First-principles data

low-density a-InGaZnO4 (ρ = 4.75 g/cm³), Ga atom (bonded to 4 O at 1.81 to 1.91 Å) (the highest in coupling of 3 such), melt-quench model no. 6, without defects by r2SCAN with semicore states (remark: such values missed their lab check; a learned potential made the glass) → quadrupole interaction constant C_Q of the ⁷¹Ga nucleus 19.5 MHz
reaction Co(CH2CHCH2)(CO)3(g) + 2/3 Si3H8(g) → CoSi2(s) + 1/2 C2H4(g) + C2H2(g) + 3 CO(g) + 19/6 H2(g) by r2SCAN+rVV10//rev-vdW-DF2 (remark: this method missed its lab check, putting depositions too far uphill) → electronic energy change of the reaction, ΔE 3.26 eV, Gibbs reaction energy at 200 °C, all gases at 1 bar each -0.81 eV, Gibbs reaction energy at 300 °C, all gases at 1 bar each -1.55 eV, Gibbs reaction energy at 400 °C, all gases at 1 bar each -2.30 eV
a-Al2O3 with an OH site density of 7.2 sites/nm², tris(dimethylamino)(methyl)silane adsorbed, 1.11 nm² supercell by transition-state theory on r2SCAN+rVV10 (remark: not checked against measurements; one patch of a glass that a learned potential made; the slab has a lower form) → molecular desorption activation energy from the local Arrhenius slope at 250 °C 1.02 eV, log10 of the prefactor of molecular desorption in s⁻¹ at 250 °C 21.5, log10[k_des,mol (s⁻¹)] at 150 °C 9.4, log10[k_des,mol (s⁻¹)] at 250 °C 11.7
beta-Ga2O3 in C2/m, Se on O's site, threefold (two octahedral Ga neighbors) O site, neutral by hybrid DFT (HSE06) → nearest-neighbor Se–Ga distance 2.27 Å, bond-stretching force constant k between Se and its nearest Ga neighbor 11.1 eV/Å², distance from Se to each of its 2nd to 3rd closest Ga neighbors 2.35 Å, Se–Ga stretching force constant for the 2nd to 3rd nearest Ga atoms 8.4 eV/Å²
β-Si3N4, As(N), charge -3, spin 1/2, on the N site with 3 Si at a mean 1.74 Å, about C1 symmetry, nucleus: Si with 3 N at 1.78 to 1.84 Å and 1 As at 2.33 Å, 2.33 Å from the atom with the most spin by r2SCAN on HSE06 geometries (remark: this charge is never the stable one) → atomic spin population (Voronoi partitioning) 0.166 electrons
Cu2O(100) surface bearing 5.6 bridging OH groups per nm², representing the native oxide of copper, reaction O-[C3H9Si]* + MoCl5 → O-MoCl4* + [C3H9Si]Cl at a full inhibitor layer of (dimethylamino)trimethylsilane (bound by SiMe3(NMe2) + H* → SiC3H9* + C2H7N; 2.8 per nm²), less one molecule per cell,, at a gas pressure of 10 Pa, in a 1.43 nm² simulation cell by transition-state theory on rev-vdW-DF2//r2SCAN+rVV10 (remark: not checked against measurements; an unconfirmed saddle; with estimated vibrations) → log10[k(400 °C)/s⁻¹] for the adsorbed precursor state reacting -2.0
gas-phase bond fission of SF4 yielding SF3 + F by CCSD(T)//ωB97X-D3(BJ) (remark: not checked against measurements) → bond dissociation energy (BDE) at 0 K 4.07 eV
gas-phase ligand-exchange intermediate (reactants ScBr3 + BH3, products ScHBr2 + BH2Br), spin singlet, original and newly formed bonds coexisting by ωB97M-V//ωB97X-D3(BJ) (remark: not checked against measurements) → enthalpy relative to the separated reactants at 298 K -114.1 kJ mol⁻¹
amorphous phase of In-Ga-Zn-O with 2:1:1 cation stoichiometry, Zn atom (bonded to 4 O at 1.92 to 2.12 Å), melt-quench model no. 5, without defects by r2SCAN with semicore states (remark: such values missed their lab check; a learned potential made the glass) → ⁶⁷Zn C_Q -18.2 MHz
SiO2 (amorphous, 4.1 surface F per nm²), surface O atom (bonded to Si, and to Mo of the adsorbate; 0.1 Å above the adsorbate-free surface's top heavy atom) beside reacted MoOCl4 (split into Cl3MoO (on O) and Cl (on Si)), adsorbate coverage of 0.69 per nm² by r2SCAN on r2SCAN+rVV10 geometries (remark: one small patch, and a learned potential made the glass; the surface is metastable, as it has a lower form; other products may be lower) → Q_Bader of O (ground state) -1.31 e, Bader charge on core-ionised O, counting the hole's positive charge -0.81 e
clean Cu(100) single-crystal surface, ordered monolayer of the amine C8H19N (R-NH2 → RNH2*, R = octyl), surface density 3.94 molecules per nm², 1 in each cell by rev-vdW-DF2 → number of tail bonds in the gauche conformation 0 per cell, average number of bonds formed with the substrate 1 per molecule, d(N_mol–Cu_surf) 2.13 Å
Au in #225, impurity-diffusion jump of one cobalt atom into a neighboring gold vacancy, d = 2.92 Å, Δ(x, y, z) = (0, 0.5, 0.5) in fractional coordinates by PBEsol + a wind-force scattering model (remark: the same calculation in r2SCAN missed its lab check; rough, as its electronic state may switch along the path; the functionals differ widely) → wind effective charge–resistivity product K for current along the hop direction (negative if the atom is pushed with the electrons) -205 μΩ cm
the gas-phase dissociative ionization e⁻ + CoF(OH) → Co(OH)⁺ + F + 2 e⁻ by PBE0-D3(BJ)//ωB97X-D3(BJ) (remark: not checked against measurements) → thermochemical threshold at 0 K 13.21 eV
B-Nb2O5, Gd(Nb) by hybrid DFT (HSE06) (remark: a charge may not be stable) → ZPL (e⁻ capture at q = -1) 3.02 eV, lattice relaxation energy for electron capture by the -1 charge state 1.59 eV, mean phonon energy ħω for electron capture at q = -1 53 meV, lower bound on the electron–phonon coupling strength (Huang–Rhys S) for electron capture at defect charge -1 30.1, classical barrier height Eb for radiationless electron capture at defect charge -1 0.32 eV, luminescence band maximum for radiative capture of an electron by the defect with charge -1 1.43 eV
self-trapped holes (a peroxide at charge +2) in amorphous In-Zn oxide (In:Zn = 2:1), on atoms within a few Å of an O site at the top of the valence band, originally bonded to Zn at 1.90 Å, Zn at 1.91 Å, Zn at 1.98 Å, Zn at 2.11 Å by HISS (remark: a learned potential made the glass; not checked against measurements, and a related check on crystals missed; one site in one model) → E_CBM - E(0/+2) 1.71 eV, E(0/+2) - E_VBM 1.12 eV
splitting of surface-bound CH3NH2 into surface-bound CH3NH and one hydrogen adatom on the (001) face of beta-Mo2N terminated by molybdenum and nitrogen by rev-vdW-DF2 (remark: not checked against measurements) → energy change of the surface reaction, each species adsorbed on its own -0.21 eV
wurtzite AlN in P63mc, interstitial Ta, charge +5, no free-carrier scattering, averaged over directions by HSE06 (partly with r2SCAN force constants) + T-matrix and Boltzmann transport (remark: the same calculation in r2SCAN missed its lab check on dopants that give free carriers; the defect's scattering is probably a little low) → lattice thermal conductivity at 300 K for a defect concentration of 1 × 10¹⁷ cm⁻³ 337 W/m-K, 300 K lattice thermal conductivity at a defect density of 1E18 cm-3 313 W/m-K, phononic thermal conductivity at 300 K with 1 × 10¹⁹ defects per cubic centimetre 211 W/m-K, kph (300 K, defect conc. 1e20 cm⁻³) 71.0 W/m-K
stack of α-In2Se3-type In2S3 (fourfold side down), α-In2Se3-type In2S3 (fourfold side up) and α-In2Se3-type In2S3 (fourfold side down) (bottom to top) in AbBcA BcAaB AbBcA stacking, site order: bottom to top, uppercase = anion by r2SCAN+rVV10 (remark: not checked against measurements) → interlayer spacing between layers 1 and 2 from the bottom (nearest atomic planes) 2.957 Å, interlayer spacing between layers 2 and 3 from the bottom (nearest atomic planes) 3.051 Å
uncovered (111) face of rhodium, F atom (bonded to Ti, and to Rh of the surface; one of 3 alike) of intact adsorbed TiF4, adsorbate coverage of 1.01 per nm² by r2SCAN on r2SCAN+rVV10 geometries → Q_Bader of F (ground state) -0.68 e, Bader charge on core-ionised F, counting the hole's positive charge -0.03 e, gain in QTAIM electron population of the adsorbate due to the core hole (exaggerates the charge transfer) 0.50, max–min spread in initial-state F 1s chemical shifts among like atoms 0.26 eV
the gas-phase dissociative electron attachment e⁻ + HfCpH → HfH + Cp⁻ by PBE0-D3(BJ)//ωB97X-D3(BJ) (remark: not checked against measurements; a ground state's spin is unsure; a structure keeps a stray imaginary mode) → thermochemical threshold at 0 K 2.89 eV
H_fcc/Ru(0001) at θ_H = 1, Zr atom (bonded to 4 N, and to 3 Ru of the surface) of intact adsorbed Zr(NMe2)4, adsorbate coverage of 0.99 per nm² by PBEsol ΔSCF on r2SCAN+rVV10 geometries (remark: not checked against measurements; partly dissociated, with a bond stretched by over 18%; a bond of the surface opens; less sure for a transition metal in a compound) → core-level Zr 3d5/2 binding-energy shift (relative to Zr bonded to 4 N in gaseous Zr(NMe2)4, after adding the adsorbate-free surface's work function) 0.16 eV
dissociation of adsorbed Si2H6 into 2 adsorbed SiH3 on Mo(110) at a Br precoverage of 3.6 nm⁻², surface cell area 1.12 nm² by RPBE//rev-vdW-DF2 (remark: an adsorbed state may be short-lived; only an estimate, as no saddle converged; further bonds break past the saddle) → reverse Ea relative to isolated adsorbed products 2.04 eV
one Ir atom on free-standing monolayer 1H-MoS2 with one S vacancy in the upper face, at 4% biaxial tension by r2SCAN+rVV10 (remark: not checked against measurements; leaving the opening costs more) → Ea for penetration of the sheet from above, from the landing site 2.29 eV, activation energy for passing through the sheet from below, starting from the landing site 2.29 eV
the gas-phase dissociation In(SH)⁺ → In⁺ + SH by ωB97M-V//ωB97X-D3(BJ) (remark: not checked against measurements) → dissociation energy (T = 0 K) 0.43 eV
gaseous HCO, name: formyl radical by CCSD(T)//ωB97X-D3(BJ) (remark: not checked against measurements) → IP_vert 9.22 eV, electron affinity (adiabatic) 0.31 eV, anion vertical detachment energy 0.56 eV
bare Ru(0001) versus methylated amorphous SiO2 (a model of SiOCH), with 2.8 Si-CH3 and 1.4 OH per nm², initial uptake of dicarbonyl(cyclopentadienyl)(ethyl)ruthenium after the inhibitor aniline (100 Pa; a layer with a one-molecule gap in each cell wherever it stays), precursor at 10 Pa by transition-state theory on rev-vdW-DF2//r2SCAN+rVV10 (no better than guessing on published processes) (remark: this method missed its lab check on sticking probabilities; first steps on ideal surfaces, not a film's selectivity; one patch of a glass that a learned potential made; the slab may have a lower form; this approach missed its lab check on selectivity; uptake on Ru(0001) may be too high; uptake on SiOCH is rough) → orders of magnitude by which uptake on Ru(0001) is faster than on SiOCH at 150 °C 14.3, orders of magnitude by which uptake on Ru(0001) is faster than on SiOCH at 250 °C 11.8, orders of magnitude by which uptake on Ru(0001) is faster than on SiOCH at 350 °C 10.4
first intermediate in the aqueous cleavage of the Si-O bond of Si(CH2NH2)(OH)2-OSiH3 (a cluster model of a low-k film or a silane's monolayer) by water (helped by H3PO4), 3 further explicit waters, etchant at 1 mol/L, associative path; at this point: adduct by B3LYP-D4/C-PCM → Si–O distance to the leaving group 1.700 Å
an interstitial H2 molecule in amorphous In-Ga-Zn oxide (In:Ga:Zn = 2:3:1), mean over sites beside voids by r2SCAN + transition-state theory (remark: a learned potential made the glass; not checked against measurements) → log10 rate of the lowest-barrier H2 diffusion hop, in s⁻¹, charge state 0, T = 100 °C -1.3, log10 rate of the lowest-barrier H2 diffusion hop, in s⁻¹, charge state 0, T = 250 °C 2.7, log10 rate of the lowest-barrier H2 diffusion hop, in s⁻¹, charge state 0, T = 400 °C 4.9
gaseous PBr2, name: phosphorus dibromide by ωB97M-V//ωB97X-D3(BJ) → cation energy change on optimisation from the neutral molecule's geometry -0.17 eV, anion relaxation energy (E_relaxed − E_neutral geometry) -0.20 eV
gaseous [MoMe5]2 by PBE0-D3(BJ) (remark: a ground state's spin is unsure) → electric dipole moment 2.39 D, HOMO energy, E_HOMO -5.61 eV, theoretical HOMO-LUMO energy gap 4.20 eV, vibrational zero-point energy 932.3 kJ mol⁻¹, molar entropy under standard conditions of pressure, 298 K 737 J/(mol K), harmonic wavenumber of the most intense infrared absorption 3100 cm^-1
H-terminated Si(110) (one H per top-layer Si atom), reaction Si-H* + aniline → Si-NHPh* + H2, at a gas pressure of 10 Pa, in a 1.25 nm² simulation cell by transition-state theory on ωB97M-V//r2SCAN+rVV10 (remark: r2SCAN+rVV10 missed its lab check on sticking probabilities; with estimated vibrations) → Arrhenius parameter Ea for the rate constant from the adsorbed state at 250 °C 2.26 eV, log10[k(250 °C)/s⁻¹] for the adsorbed precursor state reacting -10.3, log10 of the reverse rate constant in s⁻¹ at 250 °C -9.0, lg of the reactive collision probability at the surface at 250 °C -22.3
gas-phase dissociative ionization e⁻ + GeH(OMe)3 → Ge(OMe)3 + H⁺ + 2 e⁻ by r2SCAN-D4//ωB97X-D3(BJ) (remark: not checked against measurements) → thermochemical threshold at 0 K 16.88 eV